Simulation summary

crystal & space group & case & observed & method & remark & result \\
\hline
SrGaSi & Pmma & 1 + 1 superlattice & - & DFT-PBEsol & - & near-Fermi-level density of states (DOS, window half-width ≈ 0.4 eV) 0.417 states/eV per atom \\
ZnCdS2 & P4/mmm & 1 + 1 superlattice & - & DFT-r2SCAN & - & ρ_calc 5.428 g/cm^3; average nearest-neighbor distance 2.644 Å; a-axis lattice constant 3.741 Å; c-axis lattice parameter 5.289 Å; mean interatomic distance between cadmium and its 6 nearest neighbouring atoms 2.645 Å; mean interatomic distance between zinc and its 6 nearest neighbouring atoms 2.645 Å \\
Ge4S2TeSe & Pm & 3 + 3 superlattice & - & PET-MAD-S 1.6 (machine-learned potential) & doubtful: it relaxed to a cell whose proportions differ from the given one's by over 8% & cell volume per atom 23.8 A^3/atom \\
NbMoNi6 & P21/m & 2 + 2 superlattice & - & DFT-PBE & - & mean interatomic distance between niobium and its 12 nearest neighbouring atoms 2.600 Å; mean interatomic distance between molybdenum and its 12 nearest neighbouring atoms 2.571 Å \\
WSeTe & - & sheet, two layers, turned 180°, Se over Te & - & RPBE & doubtful & ionization potential (IP) 3.86 eV \\
HfS2 & - & sheet, two layers, parallel, S over S & - & PBE+D3(BJ) & - & a-axis lattice constant 3.606 Å; average nearest-neighbor distance 2.539 Å; geometric thickness (center to center of the outermost atoms) 9.234 Å; center-to-center interlayer distance 6.326 Å \\
SnSe2 & - & sheet, two layers, parallel, Se over a deeper Se & - & r2SCAN+D3(BJ) & - & a-axis lattice constant 3.823 Å; average nearest-neighbor distance 2.712 Å; geometric thickness (center to center of the outermost atoms) 9.395 Å; center-to-center interlayer distance 6.243 Å \\
CdZn3SeSTe2 & P3m1 & 2 + 2 superlattice & - & DFT (LDA) & - & calculated bandgap 0.00 eV \\
TaAg & P4/nmm & - & - & DFT-PBEsol & - & ΔHf 0.26 eV per atom \\
fcc Pt & - & - & plasma energy 6.6 eV (300 K, infrared Drude fit) & DFT (LDA) & - & near-Fermi-level density of states (DOS, window half-width ≈ 0.4 eV) 1.470 states/eV per atom; polarization-averaged intraband plasma energy 9.039 eV; direction-averaged ρλ 3.390 10⁻¹⁶ Ω m² \\
K2PtS2 & Immm & - & - & DFT-PBE & - & conduction-band effective mass 0.61 m₀ \\
HgZnTe2 & P3m1 & - & - & DFT-PBE & doubtful: it includes the strain energy of another functional's geometry & ΔHf -0.29 eV per atom \\
Nb2CO & R-3m & - & - & DFT-PBEsol & - & near-Fermi-level density of states (DOS, window half-width ≈ 0.4 eV) 0.345 states/eV per atom \\
In2IBr & C2/m & 2 + 2 superlattice & - & DFT-PBEsol & doubtful & orientationally averaged electronic relative permittivity εr,∞ 9.959; static refractive index n(0) averaged over directions 3.156 \\
GeBiSbS4 & - & sheet, two layers, turned 180°, S over Ge & - & rev-vdW-DF2 & doubtful & E_vac − EF 6.27 eV \\
NaLiAl2S4 & P3m1 & 1 + 1 superlattice & - & GW (G0W0@PBE) & - & calculated bandgap 1.86 eV \\